Simulation summary

Crystal & Space group & System & Functional & Remark & Result \\
\hline
C12H19N3O4 & Pc & - & r2SCAN+rVV10 & - & volume 8.6 Å³/atom \\
Ag2Cr3TaS8 & P1 & - & r2SCAN meta-GGA & - & hole mass (at 8° from [110]) 1.1 m_e; hole mass (at 16° from [1−10]) 2.4 m_e; hole mass (normal to the ab plane) 31 m_e \\
Cs3Pu3SbSe8 & R-3m & - & r2SCAN+rVV10 & - & sizes of spin moments (with spin-orbit coupling, Pu) 4.43 μB; net spin moment (with spin-orbit coupling) 13.56 μB per formula unit \\
LiAgYCl5 & C2/c & - & HSE06 hybrid DFT & - & theoretical least direct gap 4.96 eV; theoretical band gap with spin-orbit coupling 4.94 eV \\
Li4U3NpS8 & R-3m & 237Np nuclear gamma resonance (NGR) spectrum & r2SCAN meta-GGA & - & isomer shift against NpAl2 (Np) 19 mm/s \\
ThRuSi3 & I4mm & - & r2SCAN meta-GGA & - & absorption of a small sphere in water (400 to 700 nm) 11 μm²/μm³; absorption of a small sphere in water (700 to 1350 nm) 4.1 μm²/μm³ \\
C2H6KO6P & P21/c & - & r2SCAN+rVV10 & - & nearest neighbours (H–O) 0.98 Å; nearest neighbours (H–C) 1.09 Å; nearest neighbours (C–O) 1.22 Å; nearest neighbours (P–O) 1.50 Å; nearest neighbours (K–O) 2.63 Å \\
CuAg9 & Pmmm & - & r2SCAN meta-GGA & - & interband ε2 (3 eV) 1.5; interband ε2 (5 eV) 4.1 \\
LaCu2GeSi & I4mm & - & r2SCAN meta-GGA & - & electrons per atom (filled shells, La 5d) 2.3; band centre from the Fermi level (filled shells, La 5d) -2.77 eV; electrons per atom (filled shells, La 4f) 0.2; band centre from the Fermi level (filled shells, La 4f) -2.00 eV; electrons per atom (filled shells, Cu 3d) 9.7; band centre from the Fermi level (filled shells, Cu 3d) -3.48 eV \\
ordered Ba0.5Sr0.5IrSi & P4mm & - & r2SCAN+rVV10 & - & unscreened plasma energy of free electrons 2.86 eV; least unscreened plasma energy over polarisations 2.62 eV; lowest plasmon 8.03 eV; sunlight absorbed by an opaque piece 56 %; daylight through a 10 nm film 42 %; width of hyperbolic range 0.00 eV \\
RaGeTeO6 & P-6c2 & - & r2SCAN meta-GGA & - & electron density of states mass 0.44 m_e; effective density of conduction states at 300 K 7.4e+18 per cm³; distance to the next conduction band 0.61 eV; hole mass 2.3 m_e; hole density of states mass 3.7 m_e; effective density of valence states at 300 K 1.8e+20 per cm³ \\
V5AlC2 & Immm & - & r2SCAN meta-GGA & - & absorption of a small sphere in water (400 to 700 nm) 13 μm²/μm³; absorption of a small sphere in water (700 to 1350 nm) 4.9 μm²/μm³ \\
BaMgF6 & C2/m & - & r2SCAN shifted to the HSE06 gap & - & refractive index at long wavelengths 1.68; electronic permittivity 2.83; refractive index at 589 nm 1.80; birefringence at long wavelengths 0.644; birefringence at 589 nm 0.887; onset of direct absorption at 1 per μm 3.16 eV \\
La2IrPtZn4 & Amm2 & - & r2SCAN meta-GGA & - & electrons per atom (filled shells, La 5d) 2.6; band centre from the Fermi level (filled shells, La 5d) -2.69 eV; electrons per atom (filled shells, La 4f) 0.2; band centre from the Fermi level (filled shells, La 4f) -1.83 eV; electrons per atom (filled shells, Ir 5d) 8.4; band centre from the Fermi level (filled shells, Ir 5d) -2.47 eV \\
Ca6Al7 & R-3m & - & r2SCAN meta-GGA & - & unscreened plasma energy of free electrons 3.79 eV; least unscreened plasma energy over polarisations 2.41 eV; lowest plasmon 12.11 eV; plasmonic quality −ε1/ε2 at 633 nm 0.57; sunlight absorbed by an opaque piece 32 %; daylight through a 10 nm film 32 % \\
LaMgSi & I4/mmm & - & r2SCAN meta-GGA & - & reflectance (450 nm) 46 %; reflectance (550 nm) 46 %; reflectance (633 nm) 46 %; reflectance (650 nm) 45 % \\
SnTcF6 & R-3 & - & r2SCAN meta-GGA & - & electrons per atom (filled shells, F 2p) 5.6; band centre from the valence band top (filled shells, F 2p) -4.47 eV \\
LaPdAl6 & P4/mmm & - & r2SCAN meta-GGA & - & wavelength (dip in reflectance) 500 nm; reflectance (dip in reflectance) 56 % \\
TaRu4Ga3 & I4/mmm & - & r2SCAN meta-GGA & - & resistivity times mean free path along worst axis 13.1 ×10⁻¹⁶ Ω m² \\
K2MgCoF6 & P4/mmm & - & r2SCAN+U & - & energy above hull 2 meV/atom; density 3.51 g/cm³ \\
C11H4O3S2 & P21 & - & r2SCAN+rVV10 & - & electron mass (along b) 1.6 m_e; electron mass (at 11° from c) 2.6 m_e; electron mass (at 11° from the normal to the bc plane) 4.8 m_e \\
ScCr3O9 & Cc & - & r2SCAN+U & - & Curie Weiss temperature 140 K \\
Sr5Ca3Mn7TiO24 & Cm & - & r2SCAN+U shifted to the HSE06 gap & - & theoretical onset above band gap 0.34 eV; onset of direct absorption at 10 per μm 2.54 eV; direct absorption at 589 nm 0.0064 per μm; efficiency of an ideal solar cell 0.5 μm thick by direct absorption 13.7 % \\
HfZrTiNi3PdAs4 & Pm & - & r2SCAN meta-GGA & - & states at the Fermi level per eV per atom of its element (Hf 5d) 0.18; states at the Fermi level per eV per atom of its element (Zr 4d) 0.18; states at the Fermi level per eV per atom of its element (Ti 3d) 0.38; states at the Fermi level per eV per atom of its element (Ni 3d) 0.15; states at the Fermi level per eV per atom of its element (Pd 4d) 0.062; states at the Fermi level per eV per atom of its element (As 4s) 0.004 \\
La2InSe & Cmcm & - & r2SCAN+rVV10 & metallic, and in good metals electrons carry most of the heat & bulk over shear modulus 2.17; longitudinal sound speed 3.92 km/s; transverse sound speed 2.09 km/s; mean sound speed 2.34 km/s; Debye temperature 223 K; minimum lattice thermal conductivity 0.46 W/(m K) \\
C24H18N10O10 & P-1 & - & r2SCAN+rVV10 shifted to the HSE06 gap & - & refractive index at long wavelengths 1.83; electronic permittivity 3.36; refractive index at 589 nm 1.90; birefringence at long wavelengths 0.509; birefringence at 589 nm 0.585; Abbe number 16 \\
Sc2Ni12Si7 & P-3 & - & r2SCAN meta-GGA & - & colour CIELAB (L*) 76; colour CIELAB (a*) 0.00; colour CIELAB (b*) 6; colour CIELAB (C*) 6 \\
CrFePd4 & P4/mmm & - & r2SCAN meta-GGA & - & mean Bader charge (Cr) 0.87 e; mean Bader charge (Fe) 0.68 e; mean Bader charge (Pd) -0.39 e \\
TaPd6Zn & P4/mmm & - & r2SCAN meta-GGA & - & elastic constant (C11) 261 GPa; elastic constant (C12) 168 GPa; elastic constant (C13) 155 GPa; elastic constant (C33) 245 GPa; elastic constant (C44) 104 GPa; elastic constant (C66) 103 GPa \\
Cu2CdGeTe2S2 & Fmm2 & - & r2SCAN meta-GGA & - & hole mass (along a) 0.21 m_e; hole mass (along c) 1.1 m_e; hole mass (along b) 6.3 m_e \\
La3AgAl3Si2 & P-62m & - & r2SCAN meta-GGA & - & plasma frequency 2.69 eV; rms Fermi velocity 3.71 ×10⁵ m/s; resistivity times mean free path 26.8 ×10⁻¹⁶ Ω m²; lowest plasma frequency 2.03 eV; highest plasma frequency 2.97 eV; resistivity times mean free path along best axis 23.1 ×10⁻¹⁶ Ω m² \\
La4AgC & C2/c & - & r2SCAN meta-GGA & - & states at the Fermi level 0.78 per eV per atom \\